Simulation summary

Crystal & Case & Theory & Remark & Log10 of the equilibrium fractional coverage by the intact molecule, ignoring reactions (250 °C) \\
\hline
model SiOCH: methylated a-SiO2, 2.8 Si-CH3 nm⁻², 1.4 OH nm⁻² & trimethylamine adsorbed, 1.45 nm² supercell, gas pressure 10 Pa & transition-state theory on optB88-vdW//r2SCAN+rVV10 & not checked against measurements; one patch of a glass that a learned potential made; the slab may have a lower form & -3.8 \\